Calculated properties

Cu in Fm3̄m, cleavage along a (100) plane doped with Ge at Cu sites, 3.92 Ge per nm² or 1 per 4 primitive cells of the plane, neutral cell, cut between atomic planes 1.79 Å apart / r2SCAN meta-GGA (remark: not checked against measurements) / change in the work of rigid separation from the pure host value, per germanium atom -0.71 eV / critical cleavage stress σc for rigid separation 20.8 GPa / change in peak cohesive stress (σ_max − σ_max,pure)/σ_max,pure -11.8 %